DFT results

AM05 run on W2GeSi3 (Amm2, orthorhombic) (remark: doubtful: it includes the strain energy of another functional's geometry) finished: formation energy from the elements = -0.4 eV atom⁻¹
DFT (PBEsol) run on Sn4Ge3 (C2/m, monoclinic) finished: formation energy from the elements = 0.1 eV atom⁻¹
DFT (LDA) run on KNaGa3 (I4/mmm) finished: formation energy from the elements = -0.1 eV atom⁻¹
DFT (r2SCAN) run on tetragonal ZrO2 (remark: doubtful: it includes the strain energy of another functional's geometry) finished: formation energy from the elements = -3.8 eV atom⁻¹ [experimental value: ZrO2 (monoclinic, P21/c): formation enthalpy -1094.3 kJ/mol (298 K)]
DFT (PBEsol) run on Mg2SSe (P3m1, trigonal) (remark: doubtful: it includes the strain energy of another functional's geometry) finished: formation energy from the elements = -1.3 eV atom⁻¹
DFT (r2SCAN) run on WIr2 (Fd-3m, cubic) finished: formation energy from the elements = 0.3 eV atom⁻¹
DFT (PBEsol) run on Sc3InN4 (C2/m, monoclinic) finished: formation energy from the elements = -1.5 eV atom⁻¹
DFT (PBE) run on AgBiMo2O8 (I-4, tetragonal) finished: formation energy from the elements = -1.6 eV atom⁻¹